First-principles data

Ta$_{2}$Nb$_{5}$ (I4/mmm)
functional: PET-MAD-S 1.6 (machine-learned potential)
C$_{44}$: 8.85 GPa
VRH Poisson's ratio: 0.438
polycrystalline longitudinal sound velocity: 3.512 km/s
polycrystalline shear wave velocity: 1.165 km/s
θ$_{D}$^el: 150.0 K

Ir$_{2}$Pt$_{7}$ (P-31m)
functional: r²SCAN+rVV10
E$_{f}$: 0.05 eV per atom

C$_{22}$H$_{12}$N$_{2}$O$_{2}$S (P-1)
functional: DSH
calculated smallest direct gap: 2.576 eV

MAX-phase Ta$_{2}$GaC, +0.75% uniaxial strain parallel to [1-100]
functional: r2SCAN meta-GGA
mean atomic volume: 14.2 Å³/atom

LaPd3B (Pm-3m), on the lattice of YbPd3B
functional: HISS
calculated E$_{g}$: 0.00 eV

Ba4Pt (Pm-3m), +0.75% biaxial strain in the (001) plane
functional: r²SCAN+rVV10
mean atomic volume: 51.0 Å³/atom

tristrontium diarsenide (Fdd2)
functional: optB88-vdW
calculated E$_{g}$: 0.85 eV

C$_{4}$H$_{9}$N (P2$_{1}$/c), +4.5% shear deformation between [100] and [010]
functional: DFT-LDA
remark: doubtful: the cell may not be fully relaxed
calculated smallest direct gap: 3.803 eV